Computed values

formula  symmetry  system  functional  remark  result
cubic antiperovskite Na3OI  -  -  PET-MAD-S 1.6 (machine-learned potential)  -  orientation-averaged phonon thermal conductivity at 300 K 1.966 W/m·K; isotopically pure lattice thermal conductivity κ_pure at 300 K, averaged over x, y and z 1.966 W/m·K
Mn3Ge4S3Se4  R3m, #160  -  GGA-PBEsol  not the ground state  net magnetization 1.01 μ_B/atom
LaPdIn2Si  Imm2, #44  -  r²SCAN  -  volume per atom 22.2 A^3/atom
Ca2AlGeP  P21/m  -  PET-OMAD-S (machine-learned potential)  -  volume per atom 23.2 A^3/atom
Sc4Zn3Ga  R-3m, #166  -  r²SCAN  -  ab-plane electron-phonon resistivity at 300 K 26.07 micro-ohm cm; c-axis resistivity due to electron-phonon scattering at 300 K 26.38 micro-ohm cm; total EPC strength λ 0.257; 300 K electron mean free path 6.049 nm
rhombohedral Al4C3  R-3m  -3% uniaxial strain along [1-100]  r²SCAN  -  strain averaged over the two transverse directions 0.668 %
Sr2AsBr  R-3m, #166  (0001) biaxial strain, ε_∥ = +3.6%, ε_⊥ = 0  vdW-DF-cx  -  energy relative to the unstrained structure 19.08 meV per atom; average in-plane stress (tensile positive) 2.520 GPa
CaScCu2Ga2  P-3m1  -  LAK  -  calculated band-gap energy 0.00 eV